Calculated properties

| formula | symmetry | case | functional | remark | result |
|---|---|---|---|---|---|
| 4H-SiC | P63mc | Sc on Si's site next to vanadium (V, which isn't a vacancy) on Si's site, 4H polytype, charge +1, spin 1/2, on the quasi-cubic site of Si and the quasi-cubic site of Si, about C1 symmetry, nucleus: Si with 4 C at 1.86 to 1.88 Å, 1.86 Å from the atom with the most spin | PBEsol on HSE06 geometries | - | net spin on the atom (in its Voronoi cell) 0.006 electrons |
| α-quartz SiO<sub>2</sub> | - | (F<sub>i</sub> + Zr<sub>Si</sub>) complex, charge 0, spin 1/2, about C1 symmetry, nucleus: Si with 4 O at 1.60 to 1.67 Å, 1.67 Å from the atom with the most spin | PBEsol on HSE06 geometries | - | net spin on the atom (in its Voronoi cell) -0.008 electrons |
| zircon-type HfSiO<sub>4</sub> | - | (Y<sub>Hf</sub> + La<sub>Hf</sub>) complex, charge 0, spin 1, about C1 symmetry, nucleus: Hf with 8 O at 2.03 to 2.29 Å, 2.09 Å from the atom with the most spin | r2SCAN on HSE06 geometries | the defect's images may have set the spin's place | net spin on the atom (in its Voronoi cell) -0.011 electrons |
| monoclinic ZrO<sub>2</sub> | - | (O<sub>i</sub> + Si<sub>Zr</sub>) complex, charge -1, spin 1/2, about C1 symmetry, nucleus: Si with 4 O at 1.63 to 1.65 Å, part of the defect, 1.63 Å from the atom with the most spin | r2SCAN on HSE06 geometries | this charge is never the stable one | net spin on the atom (in its Voronoi cell) 0.011 electrons |
| Si | - | (S<sub>Si</sub> + As<sub>Si</sub>) complex, charge 0, spin 1/2, about Cs symmetry, nucleus: Si with 4 Si at 2.35 to 2.37 Å, 3.75 Å from the atom with the most spin, mean of 2 alike | HSE06 | the cell is far too small for this state | net spin on the atom (in its Voronoi cell) 0.015 electrons; net s spin on the atom (in its PAW sphere) 0.002 electrons; net p spin on the atom (in its PAW sphere) 0.001 electrons; net d spin on the atom (in its PAW sphere) 0.001 electrons |
| hexagonal La2O3 | P-3m1 | Fe on La's site, charge +3, spin 2, about C1 symmetry, nucleus: Fe with 4 O at 1.70 to 1.73 Å, part of the defect and with the most spin | PBEsol on HSE06 geometries | this charge is never the stable one; a lower, rearranged state exists; not a gapped ground state in this method | net spin on the atom (in its Voronoi cell) 2.134 electrons |
| antiferrodistortive SrTiO<sub>3</sub> | - | Ag<sub>Ti</sub>, charge 0, spin 1/2, about C1 symmetry, nucleus: Ti with 6 O at 1.87 to 2.05 Å, 3.96 Å from the atom with the most spin, mean of 2 alike | HSE06 | this charge is never the stable one; some of the distortion may be the host's own | net spin on the atom (in its Voronoi cell) 0.020 electrons; net s spin on the atom (in its PAW sphere) 0.003 electrons; net p spin on the atom (in its PAW sphere) 0.009 electrons; net d spin on the atom (in its PAW sphere) 0.018 electrons |
| rutile SnO<sub>2</sub> | P4<sub>2</sub>/mnm | Co<sub>Sn</sub>, charge 0, spin 1/2, about D2h symmetry, nucleus: Sn with 6 O at 2.06 to 2.07 Å, 5.85 Å from the atom with the most spin, mean of 4 alike | DD-PBE0 on HSE06 geometries | - | net spin on the atom (in its Voronoi cell) 0.000 electrons |
| HfZrO<sub>4</sub> | Pc | (V<sub>O</sub> + Ta<sub>Hf</sub>) complex, polar orthorhombic phase, Hf and Zr in alternate (001) planes, charge -2, spin 1/2, on the O site with 1 Hf and 2 Zr at a mean 2.11 Å, about C1 symmetry, nucleus: Zr with 6 O at 2.03 to 2.31 Å, 3.06 Å from the atom with the most spin | r2SCAN on HSE06 geometries | - | net spin on the atom (in its Voronoi cell) 0.078 electrons |
| monoclinic HfO<sub>2</sub> | P2<sub>1</sub>/c | (Zr<sub>Hf</sub> + S<sub>O</sub>) complex, charge -1, spin 1/2, on the O site with 3 Hf at a mean 2.08 Å, about C1 symmetry, nucleus: Hf with 7 O at 2.05 to 2.25 Å, 3.3 Å from the atom with the most spin | DD-PBE0 on HSE06 geometries | - | net spin on the atom (in its Voronoi cell) 0.028 electrons |
| GaP | - | (H<sub>i</sub> + V<sub>Ga</sub>) complex, charge 0, spin 1, about C3v symmetry, nucleus: Ga with 4 P at 2.34 to 2.37 Å, 2.34 Å from the atom with the most spin, mean of 3 alike | HSE06 | - | net spin on the atom (in its Voronoi cell) 0.003 electrons; net s spin on the atom (in its PAW sphere) -0.003 electrons; net p spin on the atom (in its PAW sphere) -0.004 electrons; net d spin on the atom (in its PAW sphere) 0.007 electrons |
| bixbyite In2O3 | Ia-3 | N on O's site next to Zn on In's site, charge -1, spin 1/2, on the In site with 6 O at a mean 2.19 Å, about C1 symmetry, nucleus: Zn with 5 O at 2.01 to 2.22 Å, part of the defect, 2.63 Å from the atom with the most spin | r2SCAN on HSE06 geometries | - | net spin on the atom (in its Voronoi cell) 0.017 electrons |
| beta-Si3N4 | P63/m | Ir on Si's site, charge -2, spin 1/2, about C1 symmetry, nucleus: Ir with 5 N at 2.01 to 2.43 Å, part of the defect and with the most spin | DD-PBE0 on HSE06 geometries | the ground state is unsure | net spin on the atom (in its Voronoi cell) 0.642 electrons |
| GaAs | - | Pt<sub>Ga</sub>, charge -2, spin 1/2, about Cs symmetry, nucleus: Ga with 4 As at 2.44 to 2.48 Å, 4.02 Å from the atom with the most spin, mean of 2 alike | PBEsol on HSE06 geometries | - | net spin on the atom (in its Voronoi cell) 0.020 electrons |
| Si2N2O | Cmc21 | Sc on Si's site, charge +1, spin 1, about C1 symmetry, nucleus: Si with 1 O at 1.61 Å and 3 N at 1.71 to 1.76 Å, 1.76 Å from the atom with the most spin | r2SCAN on HSE06 geometries | - | net spin on the atom (in its Voronoi cell) -0.003 electrons |
| diamond (C) | - | (Mg<sub>C</sub> + Be<sub>C</sub>) complex, charge +1, spin 1/2, about Cs symmetry, nucleus: C with 3 C at 1.47 to 1.51 Å and 1 Mg at 2.06 Å, 2.84 Å from the atom with the most spin | r2SCAN on HSE06 geometries | - | net spin on the atom (in its Voronoi cell) -0.031 electrons |
| GaN | - | Ag<sub>i</sub>, charge +2, spin 1/2, about Cs symmetry, nucleus: Ag with 5 N at 2.07 to 2.45 Å and 5 Ga at 2.35 to 2.57 Å, part of the defect, 2.07 Å from the atom with the most spin | HSE06 | - | net spin on the atom (in its Voronoi cell) 0.113 electrons; net s spin on the atom (in its PAW sphere) 0.003 electrons; net p spin on the atom (in its PAW sphere) 0.012 electrons; net d spin on the atom (in its PAW sphere) 0.079 electrons; net f spin on the atom (in its PAW sphere) 0.001 electrons |
| θ-Al2O3 | C2/m | Si on Al's site next to Si on Al's site, charge -1, spin 1/2, on the Al site with 4 O at a mean 1.77 Å and the Al site with 6 O at a mean 1.93 Å, about Cs symmetry, nucleus: Si with 3 O at 1.62 to 1.66 Å and 1 Si at 2.23 Å, part of the defect, 2.23 Å from the atom with the most spin | r2SCAN on HSE06 geometries | this charge is never the stable one | net spin on the atom (in its Voronoi cell) 0.060 electrons |
| zincblende SiGe | - | (H<sub>i</sub> + Sn<sub>Ge</sub>) complex, an ordered alloy, charge 0, spin 1/2, about C3v symmetry, nucleus: H with 1 Si at 1.56 Å, part of the defect, 4.41 Å from the atom with the most spin | HSE06 | this charge is never the stable one; sensitive to the k-mesh | net spin on the atom (in its Voronoi cell) 0.064 electrons; net s spin on the atom (in its PAW sphere) 0.033 electrons |
| MgO | - | (Sc<sub>Mg</sub> + F<sub>O</sub>) complex, charge +1, spin 1/2, about C2v symmetry, nucleus: F with 5 Mg at 2.08 to 2.24 Å and 1 Sc at 2.26 Å, part of the defect, 2.26 Å from the atom with the most spin | r2SCAN on HSE06 geometries | - | net spin on the atom (in its Voronoi cell) 0.044 electrons |
| c-BN | - | Mn<sub>B</sub>, charge 0, spin 2, about D2d symmetry, nucleus: Mn with 4 N at 1.81 to 1.82 Å, part of the defect and with the most spin | PBEsol on HSE06 geometries | the ground state is unsure | net spin on the atom (in its Voronoi cell) 3.251 electrons |
| Ge | - | Ti<sub>i</sub>, at the measured lattice, charge +1, spin 3/2, about Td symmetry, nucleus: Ge with 4 Ge at 2.45 Å, 6.33 Å from the atom with the most spin, mean of 24 alike | HSE06 | - | net spin on the atom (in its Voronoi cell) 0.004 electrons; net p spin on the atom (in its PAW sphere) 0.001 electrons |
| rutile (TiO<sub>2</sub>) | - | Ni<sub>Ti</sub>, charge +2, spin 1, about Cs symmetry, nucleus: Ti with 6 O at 1.81 to 2.20 Å, 2.2 Å from the atom with the most spin | DD-PBE0 on HSE06 geometries | a lower, rearranged state exists; the ground state is unsure | net spin on the atom (in its Voronoi cell) -0.030 electrons |
| beta-Ga<sub>2</sub>O<sub>3</sub> | - | Re<sub>Ga</sub>, charge +2, spin 1, on the Ga site with 6 O at a mean 2.00 Å, about C1 symmetry, nucleus: Re with 6 O at 1.88 to 2.05 Å, part of the defect and with the most spin | PBEsol on HSE06 geometries | - | net spin on the atom (in its Voronoi cell) 1.378 electrons |